Simulation summary

V-phase Sc₂AlSi₂, (100) surface, 9.8 Å thin film; SevenNet-0 (machine-learned potential); surface energy γ: 1.35 J m⁻²
Y₄CoPd (C2/c), (001) surface, 10.2 Å thin film; PBEsol; density of states N(E) averaged over approximately EF ± 0.2 eV: 1.188 states/eV per atom
Rh₃Ni (I4/mmm), neutral vacancy on the Rh sublattice (site 1 of 2), 32-atom simulation cell, Rh-rich chemical potentials; SevenNet-0 (machine-learned potential); ΔEf: 1.44 eV
TaNbCrRu, (110)-oriented slab, ~11 Å thick; PBEsol; density of states N(E) averaged over approximately EF ± 0.2 eV: 0.999 states/eV per atom